{"compound": "Mo2SSe3", "system": "two-dimensional (2D) nanosheet, biaxial in-plane strain ε = +1.6%", "method": "GLLB-SC", "remark": "doubtful", "m_h* (harmonic average over directions) [m0]": 2.457}
{"compound": "GeSe", "system": "two-dimensional (2D) nanosheet, biaxial in-plane strain ε = +1%", "method": "GGA-PBEsol", "ionization potential [eV]": 4.46}
{"compound": "ZrTiSi2", "space_group": "Pmmn", "method": "LDA", "D(E) averaged from about 0.2 eV below to about 0.2 eV above E_F [states/eV per atom]": 0.418}
{"compound": "ScYN2", "space_group": "P2/m", "method": "GGA-PBEsol", "lowest optical-branch frequency at the BZ center (negative for an imaginary mode) [cm^-1]": 122.5}
{"compound": "Cu6ZnBi", "space_group": "Pmm2", "system": "-1% (010) biaxial strain", "method": "SevenNet-l3i5 (machine-learned potential)", "elastic strain energy [meV/atom]": 0.926, "average of the two in-plane principal stresses (tension taken as positive) [GPa]": -1.010}
{"compound": "Cs2TlGaF6", "space_group": "Fm-3m", "method": "PBE+D3(BJ)", "atomic volume [Å^3/atom]": 19.8}
{"compound": "CsCl-type CoAl", "system": "+1% (001) biaxial strain", "method": "LDA", "remark": "without LO-TO splitting", "maximum zone-center phonon frequency (no LO-TO splitting) [cm^-1]": 340}
{"compound": "Ru5PdGe2Si", "space_group": "Amm2", "method": "GGA-PBEsol", "ΔH_f [eV atom⁻¹]": -0.15}
{"compound": "wurtzite SiGe", "method": "PW91", "ΔE relative to Cm [meV/atom]": 5.44}
{"compound": "ZnCdIn4Se8", "space_group": "C2", "method": "PBEsol+D3(BJ)", "calculated bandgap [eV]": 0.90}
{"compound": "Ge3Si3N8", "space_group": "R3", "system": "+0.75% [0001] uniaxial strain", "method": "GGA-PBEsol", "a [Å]": 9.359, "unit-cell parameter c [Å]": 5.798, "ρ [g/cm³]": 4.691, "mean nearest-neighbour distance [Å]": 1.767, "shortest Si nearest-neighbour distance [Å]": 1.737, "longest Si bond length in the first coordination shell [Å]": 1.786}
{"compound": "CoPt", "space_group": "Pm-3m", "experiment": "CoPt (phase not stated): density = 15.74 g/cm³ (annealed, partially ordered)", "method": "GGA-PBEsol", "a [Å]": 2.967, "ρ [g/cm³]": 16.15, "mean nearest-neighbour distance [Å]": 2.570, "minimum nearest-neighbour distance for Pt [Å]": 2.570}